Calculated properties

the reaction NH3* → NH2* + H* on Ru(0001) precovered with 1.9 (Cp) per nm², 1.59 nm² cell
functional: harmonic transition-state theory on optB88-vdW//rev-vdW-DF2
remark: the same calculation in rev-vdW-DF2 missed its lab check on clean surfaces' barriers
log10 of the forward rate constant in s⁻¹ at 200 °C: 3.5
log10 of the forward rate constant in s⁻¹ at 300 °C: 5.2
log10 of the forward rate constant in s⁻¹ at 400 °C: 6.4
log10(k_rev/s⁻¹) at 300 °C, per site at unit coverages: 1.6

the reaction CH3CCHC(CH)O* → CH3CCHC(C)O* + H* on Mo(321)
functional: harmonic transition-state theory on optB88-vdW//rev-vdW-DF2
remark: the same calculation in rev-vdW-DF2 missed its lab check on barriers
log10 of the forward rate constant in s⁻¹ at 200 °C: 10.3
log10 of the forward rate constant in s⁻¹ at 300 °C: 10.8
log10 of the forward rate constant in s⁻¹ at 400 °C: 11.2
log10(k_rev/s⁻¹) at 300 °C, per site at unit coverages: 4.0

reaction Ir(C2H4)(acac)* → Ir(acac)* + C2H4* on Ir(211), acac: acetylacetonate
functional: harmonic transition-state theory on r2SCAN+rVV10//rev-vdW-DF2
remark: the same calculation in rev-vdW-DF2 missed its lab check on barriers; DFT didn't follow the whole path
log10 of the forward rate constant in s⁻¹ at 200 °C: 10.3
log10 of the forward rate constant in s⁻¹ at 300 °C: 10.6
log10 of the forward rate constant in s⁻¹ at 400 °C: 10.9
log10(k_rev/s⁻¹) at 300 °C, per site at unit coverages: 7.6

O-transfer step from adsorbed OBO to the Rh(211) surface, OBO* → BO* + O*
functional: harmonic transition-state theory on rev-vdW-DF2
remark: this method missed its lab check on barriers; the barrier may be too low, as DFT didn't follow the whole path
log10 of the forward rate constant in s⁻¹ at 200 °C: -2.9
log10 of the forward rate constant in s⁻¹ at 300 °C: -0.1
log10 of the forward rate constant in s⁻¹ at 400 °C: 1.8
log10(k_rev/s⁻¹) at 300 °C, per site at unit coverages: 2.2

*SiCl3I → *SiCl3 + *I on the Ni/Si-terminated NiSi(111) facet
functional: harmonic transition-state theory on RPBE//rev-vdW-DF2
remark: the reactant is unbound in this method, so this means little
log10 of the forward rate constant in s⁻¹ at 200 °C: 5.8
log10 of the forward rate constant in s⁻¹ at 300 °C: 7.0
log10 of the forward rate constant in s⁻¹ at 400 °C: 7.8

*PF2 → *PF + *F on the Al/Ni-terminated NiAl(110) facet
functional: harmonic transition-state theory on rev-vdW-DF2
remark: this method missed its lab check on barriers
log10 of the forward rate constant in s⁻¹ at 200 °C: 11.5
log10 of the forward rate constant in s⁻¹ at 300 °C: 11.6
log10 of the forward rate constant in s⁻¹ at 400 °C: 11.7
log10(k_rev/s⁻¹) at 300 °C, per site at unit coverages: 4.2

H-transfer step from adsorbed CH3C(CH2)NC(CH3)NC(CH2)CH2 to the Cu(111) surface, CH3C(CH2)NC(CH3)NC(CH2)CH2* → CH3C(CH)NC(CH3)NC(CH2)CH2* + H*
functional: harmonic transition-state theory on optB88-vdW//rev-vdW-DF2
remark: the same calculation in rev-vdW-DF2 missed its lab check on barriers
log10 of the forward rate constant in s⁻¹ at 200 °C: 0.9
log10 of the forward rate constant in s⁻¹ at 300 °C: 3.0
log10 of the forward rate constant in s⁻¹ at 400 °C: 4.5
log10(k_rev/s⁻¹) at 300 °C, per site at unit coverages: 6.9